Simulation summary

Within r²SCAN, NiSc2Ge (P21/m, monoclinic) is found to have a bulk modulus of 101 GPa.

Within r²SCAN, Fe4ScSi2 (Pnnm, orthorhombic) is found to have a bulk modulus of 139 GPa.